{"formula": "tetragonal GeO2", "case": "Cd incorporated on the Ge sublattice, charge -2, atom: Ge with 6 O at 1.80 to 1.94 Å, 2.9 Å from the defect", "xc": "HSE06 ΔSCF on r²SCAN geometries", "remark": "such values missed their lab check", "Ge 2p core-level shift relative to the perfect crystal [eV]": -0.97}